{"compound": "rocksalt thallium chloride", "space_group": "Fm-3m", "system": "neutral thallium vacancy (VTl), 32-atom cell", "method": "DFT (PBEsol)", "mean outward relaxation of the nearest neighbours around the defect [Å]": 0.073, "largest displacement of a host atom [Å]": 0.079}
{"compound": "ordered In0.5Ga0.5N", "space_group": "P3m1", "system": "neutral nitrogen vacancy (VN) (site 3 of 6), 36-atom cell", "method": "DFT (PBE)", "mean outward relaxation of the nearest neighbours around the defect [Å]": -0.083, "largest displacement of a host atom [Å]": 0.148}
{"compound": "Al2Se2ClBr", "space_group": "Pmm2", "system": "neutral Se-on-Cl antisite, under -1.2% of biaxial strain in the (001) plane (on the ordered crystal's own axes), 24-atom cell", "method": "PBE+D3(BJ)", "mean outward relaxation of the nearest neighbours around the defect [Å]": -0.118, "largest displacement of a host atom [Å]": 0.126}
{"compound": "GaAl2N3", "space_group": "Cmc21", "system": "neutral Ga-on-N antisite (next to 1 Al and 3 Ga), 24-atom cell", "method": "DFT (PBEsol)", "mean outward relaxation of the nearest neighbours around the defect [Å]": 0.285, "largest displacement of a host atom [Å]": 0.385}
{"compound": "MoHfSe3Te", "space_group": "P3m1", "system": "neutral tellurium-on-molybdenum antisite (TeMo), 24-atom cell", "method": "rev-vdW-DF2", "mean outward relaxation of the nearest neighbours around the defect [Å]": 0.177, "largest displacement of a host atom [Å]": 0.243}
{"compound": "NiCoSi4", "space_group": "R-3m", "system": "neutral cobalt-on-nickel antisite (CoNi), 24-atom cell", "method": "DFT (PBEsol)", "mean outward relaxation of the nearest neighbours around the defect [Å]": -0.027, "largest displacement of a host atom [Å]": 0.029}
{"compound": "calcium fluoride", "space_group": "Fm-3m", "system": "neutral fluorine vacancy (VF), 24-atom cell", "method": "DFT (LDA)", "mean outward relaxation of the nearest neighbours around the defect [Å]": 0.017, "largest displacement of a host atom [Å]": 0.017}
{"compound": "ZrNbN2", "space_group": "P3m1", "system": "neutral Nb-on-Zr antisite, 36-atom cell", "method": "DFT (PBEsol)", "mean outward relaxation of the nearest neighbours around the defect [Å]": -0.031, "largest displacement of a host atom [Å]": 0.034}
{"compound": "tetragonal silicon disulfide", "space_group": "I-42d", "system": "neutral silicon vacancy (VSi), 30-atom cell", "method": "DFT (PBE)", "mean outward relaxation of the nearest neighbours around the defect [Å]": -0.491, "largest displacement of a host atom [Å]": 0.889}
{"compound": "ordered In0.5Ga0.25Al0.25As", "space_group": "Pmm2", "system": "neutral aluminum vacancy (VAl), 32-atom cell", "method": "DFT (PBE)", "mean outward relaxation of the nearest neighbours around the defect [Å]": -0.208, "largest displacement of a host atom [Å]": 0.230}
{"compound": "Sn2Si6C7Ge", "space_group": "P3m1", "system": "neutral silicon vacancy (VSi) (site 1 of 6), 48-atom cell", "method": "DFT (PBEsol)", "mean outward relaxation of the nearest neighbours around the defect [Å]": 0.293, "largest displacement of a host atom [Å]": 0.344}
{"compound": "zincblende gallium arsenide", "system": "neutral gallium vacancy (VGa), 32-atom cell", "method": "DFT (PBEsol)", "mean outward relaxation of the nearest neighbours around the defect [Å]": -0.292, "largest displacement of a host atom [Å]": 0.292}
{"compound": "BaZrO3", "space_group": "P4/mmm", "system": "neutral Ba vacancy, under +1.5% of biaxial strain in the (001) plane, 30-atom cell", "method": "DFT (PBE)", "mean outward relaxation of the nearest neighbours around the defect [Å]": 0.106, "largest displacement of a host atom [Å]": 0.124}
{"compound": "InAlO3", "space_group": "Cm", "system": "neutral In-on-Al antisite (6-fold site), 30-atom cell", "method": "DFT (r2SCAN)", "mean outward relaxation of the nearest neighbours around the defect [Å]": 0.179, "largest displacement of a host atom [Å]": 0.236}
{"compound": "indium antimonide-I", "system": "neutral antimony vacancy (VSb), 32-atom cell", "method": "DFT (PBE)", "mean outward relaxation of the nearest neighbours around the defect [Å]": -0.095, "largest displacement of a host atom [Å]": 0.706}
{"compound": "Mg2GeSiO6", "space_group": "R3", "system": "neutral O vacancy (site 2 of 2), 40-atom cell", "method": "DFT (PBEsol)", "mean outward relaxation of the nearest neighbours around the defect [Å]": -0.016, "largest displacement of a host atom [Å]": 0.217}